Computed values

When La2 Rh3 Si5 in Ibam, no. 72 (relaxed using the r2SCAN functional, c the shortest axis and b the longest) is calculated with LAK + Boltzmann transport with a constant relaxation time (remark: the same calculation in r2SCAN missed its lab check on Hall coefficients for a constant mean free path), the 295 K ordinary Hall coeff. (low field, B along a, − for electrons, + for holes) is -0.817 ×10⁻¹⁰ m³/C, the 295 K ordinary Hall coeff. (low field, B along b, − for electrons, + for holes) is -3.44 ×10⁻¹⁰ m³/C, the weak-field ordinary Hall constant at 295 K for a c-axis field (positive if hole-like) is -0.436 ×10⁻¹⁰ m³/C and the direction-averaged ordinary low-field Hall coefficient RH at 295 K (negative for electrons) is -1.56 ×10⁻¹⁰ m³/C.
We ran r2SCAN + Boltzmann transport with a constant relaxation time on Au2 Ca1 Ge2 in I4/mmm, no. 139 (r2SCAN-relaxed structure) (remark: this method missed its lab check on Hall coefficients for a constant mean free path) and found that its 295 K ordinary Hall coeff. (low field, B along a, − for electrons, + for holes) is 1.31 ×10⁻¹⁰ m³/C, its weak-field ordinary Hall constant at 295 K for a c-axis field (positive if hole-like) is -0.481 ×10⁻¹⁰ m³/C and its direction-averaged ordinary low-field Hall coefficient RH at 295 K (negative for electrons) is 0.713 ×10⁻¹⁰ m³/C.
When Ir4Si5 in P21/m (r2SCAN structure, axes b < a < c) is calculated with HSE06 + Boltzmann transport with a constant mean free path (remark: the same calculation in r2SCAN missed its lab check; so anisotropic that a polycrystal's value can lie far from the mean), the direction-averaged ordinary low-field Hall coefficient RH at 295 K (negative for electrons) is -5.70 ×10⁻¹⁰ m³/C.
When In1 Li2 in Cmcm, no. 63 (relaxed using the r2SCAN functional, c the shortest axis and b the longest) is calculated with r2SCAN + Boltzmann transport with a constant relaxation time (remark: this method missed its lab check on Hall coefficients for a constant mean free path), the 295 K ordinary Hall coeff. (low field, B along a, − for electrons, + for holes) is 1.61 ×10⁻¹⁰ m³/C, the 295 K ordinary Hall coeff. (low field, B along b, − for electrons, + for holes) is 0.565 ×10⁻¹⁰ m³/C, the weak-field ordinary Hall constant at 295 K for a c-axis field (positive if hole-like) is 1.80 ×10⁻¹⁰ m³/C and the direction-averaged ordinary low-field Hall coefficient RH at 295 K (negative for electrons) is 1.32 ×10⁻¹⁰ m³/C.
When Cu1 Hf2 Si4 in Cmcm, no. 63 (relaxed using the r2SCAN functional, c the shortest axis and b the longest) is calculated with r2SCAN + Boltzmann transport with a constant relaxation time (remark: this method missed its lab check on Hall coefficients for a constant mean free path; a component's sign depends on the scattering that is assumed; so anisotropic that a polycrystal's value can lie far from the mean), the 295 K ordinary Hall coeff. (low field, B along a, − for electrons, + for holes) is 7.93 ×10⁻¹⁰ m³/C, the 295 K ordinary Hall coeff. (low field, B along b, − for electrons, + for holes) is -1.25 ×10⁻¹⁰ m³/C, the weak-field ordinary Hall constant at 295 K for a c-axis field (positive if hole-like) is 7.83 ×10⁻¹⁰ m³/C and the direction-averaged ordinary low-field Hall coefficient RH at 295 K (negative for electrons) is 4.84 ×10⁻¹⁰ m³/C.
We ran r2SCAN + SOC + Boltzmann transport with a constant relaxation time on Ag1 Bi6 S9 in C2/m, no. 12 (after r2SCAN structural relaxation, unit cell with b < a < c) (remark: the same calculation in r2SCAN missed its lab check on Hall coefficients for a constant mean free path; without dispersion, so weakly bound layers or chains may lie too far apart; a component's sign depends on the scattering that is assumed; so anisotropic that a polycrystal's value can lie far from the mean; numerically unsure, as it hardly conducts in one direction) and found that its direction-averaged ordinary low-field Hall coefficient RH at 295 K (negative for electrons) is -18.6 ×10⁻¹⁰ m³/C.
We ran r2SCAN + Boltzmann transport with a constant mean free path on Pd1 Ta1 in P4/nmm, no. 129 (r2SCAN-relaxed structure) (remark: this method missed its lab check; a component's sign depends on the scattering that is assumed; so anisotropic that a polycrystal's value can lie far from the mean) and found that its 295 K ordinary Hall coeff. (low field, B along a, − for electrons, + for holes) is 0.443 ×10⁻¹⁰ m³/C, its weak-field ordinary Hall constant at 295 K for a c-axis field (positive if hole-like) is -0.549 ×10⁻¹⁰ m³/C and its direction-averaged ordinary low-field Hall coefficient RH at 295 K (negative for electrons) is 0.113 ×10⁻¹⁰ m³/C.
When Ba2 Ge4 Ir4 Mg1 in Cmcm, no. 63 (after r2SCAN structural relaxation, unit cell with b < a < c) is calculated with r2SCAN + Boltzmann transport with a constant relaxation time (remark: this method missed its lab check on Hall coefficients for a constant mean free path; a component's sign depends on the scattering that is assumed; so anisotropic that a polycrystal's value can lie far from the mean), the 295 K ordinary Hall coeff. (low field, B along a, − for electrons, + for holes) is 3.36 ×10⁻¹⁰ m³/C, the 295 K ordinary Hall coeff. (low field, B along b, − for electrons, + for holes) is -3.49 ×10⁻¹⁰ m³/C, the weak-field ordinary Hall constant at 295 K for a c-axis field (positive if hole-like) is 10.6 ×10⁻¹⁰ m³/C and the direction-averaged ordinary low-field Hall coefficient RH at 295 K (negative for electrons) is 3.48 ×10⁻¹⁰ m³/C.
We ran PBEsol + Boltzmann transport with electron-phonon scattering on tetragonal LaC2 (remark: the same calculation in r2SCAN missed its lab check on Hall coefficients for a constant mean free path) and found that its 295 K ordinary Hall coeff. (low field, B along a, − for electrons, + for holes) is -3.09 ×10⁻¹⁰ m³/C, its weak-field ordinary Hall constant at 295 K for a c-axis field (positive if hole-like) is -2.35 ×10⁻¹⁰ m³/C, its direction-averaged ordinary low-field Hall coefficient RH at 295 K (negative for electrons) is -2.85 ×10⁻¹⁰ m³/C and its lattice-scattering-limited Hall mobility at 295 K based on averages over directions is 20 cm²/(V s).
When L12 NbRu3 (r2SCAN-relaxed structure) is calculated with r2SCAN + Boltzmann transport with a constant relaxation time (remark: this method missed its lab check on Hall coefficients for a constant mean free path), the weak-field ordinary Hall coefficient at 295 K is 1.44 ×10⁻¹⁰ m³/C.
We ran PBEsol + Boltzmann transport with a constant mean free path on Au1 La1 Sb1 in P63/mmc, no. 194 (r2SCAN-relaxed structure) (remark: the same calculation in r2SCAN missed its lab check; without dispersion, so weakly bound layers or chains may lie too far apart; its Fermi surface is small, so slight doping could change this greatly) and found that its 295 K ordinary Hall coeff. (low field, B along a, − for electrons, + for holes) is 192 ×10⁻¹⁰ m³/C, its weak-field ordinary Hall constant at 295 K for a c-axis field (positive if hole-like) is 238 ×10⁻¹⁰ m³/C and its direction-averaged ordinary low-field Hall coefficient RH at 295 K (negative for electrons) is 207 ×10⁻¹⁰ m³/C.
We ran RPBE + Boltzmann transport with electron-phonon scattering on Cd1 Hf2 in I4/mmm, no. 139 (remark: the same calculation in r2SCAN missed its lab check on Hall coefficients for a constant mean free path) and found that its 295 K ordinary Hall coeff. (low field, B along a, − for electrons, + for holes) is 20.9 ×10⁻¹⁰ m³/C, its weak-field ordinary Hall constant at 295 K for a c-axis field (positive if hole-like) is 4.20 ×10⁻¹⁰ m³/C, its direction-averaged ordinary low-field Hall coefficient RH at 295 K (negative for electrons) is 15.4 ×10⁻¹⁰ m³/C and its lattice-scattering-limited Hall mobility at 295 K based on averages over directions is 38 cm²/(V s).
When antifluorite Rh2P is calculated with r2SCAN + Boltzmann transport with electron-phonon scattering (remark: this method missed its lab check on Hall coefficients for a constant mean free path), the weak-field ordinary Hall coefficient at 295 K is 2.39 ×10⁻¹⁰ m³/C and the phonon-limited Hall mobility μH at 295 K is 62 cm²/(V s).
We ran r2SCAN + Boltzmann transport with a constant mean free path on Pt3 Ta1 in P21/m, no. 11 (r2SCAN-relaxed structure, a < b < c) (remark: this method missed its lab check; a component's sign depends on the scattering that is assumed; so anisotropic that a polycrystal's value can lie far from the mean) and found that its direction-averaged ordinary low-field Hall coefficient RH at 295 K (negative for electrons) is -5.08 ×10⁻¹⁰ m³/C.
When LaRhIn2 in Cmcm (r2SCAN structure, axes a < c < b) is calculated with r2SCAN + SOC + Boltzmann transport with a constant mean free path (remark: the same calculation in r2SCAN missed its lab check), the 295 K ordinary Hall coeff. (low field, B along a, − for electrons, + for holes) is -3.30 ×10⁻¹⁰ m³/C, the 295 K ordinary Hall coeff. (low field, B along b, − for electrons, + for holes) is 5.08 ×10⁻¹⁰ m³/C, the weak-field ordinary Hall constant at 295 K for a c-axis field (positive if hole-like) is 1.75 ×10⁻¹⁰ m³/C and the direction-averaged ordinary low-field Hall coefficient RH at 295 K (negative for electrons) is 1.18 ×10⁻¹⁰ m³/C.
We ran r2SCAN + SOC + Boltzmann transport with a constant mean free path on ThCr2Si2-type BaNi2As2 (r2SCAN-relaxed structure) (remark: the same calculation in r2SCAN missed its lab check; a component's sign depends on the scattering that is assumed; so anisotropic that a polycrystal's value can lie far from the mean) and found that its 295 K ordinary Hall coeff. (low field, B along a, − for electrons, + for holes) is -0.946 ×10⁻¹⁰ m³/C, its weak-field ordinary Hall constant at 295 K for a c-axis field (positive if hole-like) is 0.480 ×10⁻¹⁰ m³/C and its direction-averaged ordinary low-field Hall coefficient RH at 295 K (negative for electrons) is -0.471 ×10⁻¹⁰ m³/C.